LDA run on CsTlCu2Cl4 [I222] finished: hole mass (harmonic mean over directions) = 1.890 m_e
GGA-PBEsol run on AgCu8 (10-11) surface [R-3], 15.1 Å film finished: density of states within about 0.2 eV of the Fermi level = 0.300 states/eV per atom
r²SCAN+rVV10 run on hexagonal molybdenum disilicide, substitutional Au on the Si site, 1 in 18 (remark: doubtful) finished: substitution energy = 2.04 eV
HISS run on Y2Ir3Ga (10-10) surface [P6_3/mmc], 4.7 Å film finished: density of states within about 0.2 eV of the Fermi level = 0.556 states/eV per atom
r²SCAN run on Fe13Ge3 [Pm-3m], Pd substituting for Ge, 1 in 6 finished: substitution energy = 0.18 eV
r²SCAN run on ScZrRh6 [P4/mmm], neutral Rh vacancy (site 2 of 2), 32-atom cell, from the pure elements finished: formation energy = 2.17 eV
LDA run on barium disilicide [Pnma], substitutional Pd on the Si site (site 3 of 3), 1 in 16 (remark: doubtful: it includes the strain energy of another functional's geometry) finished: substitution energy = 0.52 eV
r²SCAN+SOC run on Y6BiSe5 [C2/m], (010) surface, 18.4 Å film finished: density of states within about 0.2 eV of the Fermi level = 0.440 states/eV per atom
r²SCAN run on Ti2IrPdCu2Al2 [P-4m2], substitutional Li on the Pd site, 1 in 4 finished: lattice constant a = 4.288 Å, lattice constant c = 6.106 Å, mean distance from the doped site to its 8 nearest neighbours = 2.640 Å, change in volume per atom = -0.248 %
GGA-PBEsol run on La2AgSi [P2_1/m], neutral Ag monovacancy, 32-atom cell finished: density of states within about 0.4 eV of the Fermi level = 1.019 states/eV per atom
r²SCAN run on Fe3Al2Si3 [P-1], Zr substituting for Al (13-fold site), 1 in 8 (remark: doubtful) finished: lattice constant a = 4.651 Å, lattice constant b = 6.353 Å, lattice constant c = 7.405 Å, mean distance from the doped site to its 13 nearest neighbours = 2.757 Å, change in volume per atom = 3.255 %
HSE06 run on strontium cobalt tungstate [P2_1/c], substitutional Mo on the W site, 1 in 4 (remark: doubtful) finished: calculated widest gap near the Fermi level = 2.386 eV, calculated gap between filled and empty levels = 2.386 eV